Calculated properties

Compound	Case	Functional	Remark	Dissociation energy into the defect plus a free SH radical (positive if bound), charge 0 conserved [eV]	Eb(SH) relative to the isolated SH radical, Eb > 0 if bound, EF = EV of GaN [eV]	ΔEb (positive if bound) vs. free •SH, EF = (E_VBM + E_CBM)/2 of GaN [eV]	Eb (positive = bound) vs. free SH radical, EF = E_CBM of GaN [eV]
Ga dangling bond (backed by three N) with added SH near the interface of HfO2 on GaN(0001)	0.7 Å inside GaN from interface 1, HfO₂/GaN on the (0001) Ga face	hybrid DFT (HSE06)	one site in one model; the site was built around H, so may be tight; a lower structure may be missing; the passivant also bonds to other atoms; its depth differs with its charge; not checked against measurements	3.32	2.44	2.05	3.32